Q: What does M06-SX give for Ba2HFBr2 (P-4m2)?
A: The calculated largest gap near E_F is 5.165 eV and the calculated HOMO-LUMO gap is 5.165 eV.

Q: What does DFT-PBEsol give for the (1 1 0) surface plane of CoNi2Cu (P4/mmm) (7.0-Å-thick slab)?
A: The electronic density of states near the Fermi level (within about 0.2 eV) is 1.050 states/eV per atom, the spin polarisation of the electronic states near the Fermi level is -63.96 % and the largest on-site spin moment is 1.910 μ_B.

Q: What does DFT-PBEsol give for the (1 1 0) surface plane of ordered Ba0.5Ca0.5Au (Fm-3m) (10.7-Å-thick slab)?
A: The electron work function is 2.3 eV.

Task: estimate the DFT (r2SCAN) result for Y2ScTe2 (P4/mbm).
Answer: mean atomic volume 27 Å³/atom

Q: What does r2SCAN+rVV10 give for the (11-20) surface of La2RhAs2 (P63/mmc) (4.2 Å film)?
A: The electron work function is 3.7 eV.

Q: What does MACE-MPA-0 (machine-learned potential) give for the (10-10) surface of Pd5AgSn3 (P63/mcm) (13.7 Å film)?
A: The surface energy γ is 0.7 J/m^2.

Q: What does r2SCAN+D3(BJ) give for a free-standing 2D crystal of ZnS2C2O6F6 (R-3) (thickness of 2 layers)?
A: The electron affinity χ is 1.3 eV.

Q: What does DFT (r2SCAN) give for the Ag_Au defect (next to 2 Au, 2 In and 6 Ni) in Ni2Au2In (C2/c) (1 in every 12 substituted)?
A: The electronic density of states near the Fermi level (within about 0.4 eV) is 0.611 states/eV per atom.

Task: estimate the DFT-PBEsol result for the Ag_Ni defect (site 2 of 2) in TiNi4Al5 (P4/mmm) (1 in every 16 substituted).
Answer: electronic density of states near the Fermi level (within about 0.4 eV) 0.496 states/eV per atom

Q: What does PET-OMat-S (machine-learned potential) give for Na substituting for Ti in L12 TiPd3 (Pm-3m) (1 in 8)?
A: The substitution energy is 1.6 eV.

Q: What does DFT (r2SCAN) give for ZrCu3 (C2/m)?
A: The cell length a is 8.525 Å, the lattice constant b is 4.922 Å and the lattice parameter c is 8.607 Å.

Task: estimate the hybrid DFT (HSE06) result for Ta5Ti3Si8 (Cm).
Answer: electronic density of states near the Fermi level (within about 0.4 eV) 0.396 states/eV per atom and mixing energy relative to TiSi and TaSi in the Pnma structure -19.49 meV/atom

Q: What does BLYP give for the (0 0 1) surface plane of CaCu4P2 (P4_2/mnm) (7.5-Å-thick slab)?
A: The electronic density of states near the Fermi level (within about 0.2 eV) is 0.410 states/eV per atom.

Q: What does hybrid DFT (HSE06) give for the (1 0 0) surface plane of tetragonal SFRO (5.5-Å-thick slab)?
A: The electron affinity χ is 2.8 eV.

Q: What does hybrid DFT (HSE06) give for W substituting for Sc (14-fold site) in Sc4PtCu2Ga (R-3m) (1 in 16)?
A: The electronic density of states near the Fermi level (within about 0.4 eV) is 0.485 states/eV per atom.

Task: estimate the DFT (r2SCAN) result for Hf substituting for Ti (next to 7 Al and 7 Ti) in Ti3Al2 (R-3m) (1 in 21).
Answer: electronic density of states near the Fermi level (within about 0.4 eV) 0.633 states/eV per atom, spin polarisation of the electronic states near the Fermi level -9.55 %, total spin moment per cell 10.13 μ_B and largest on-site spin moment 0.874 μ_B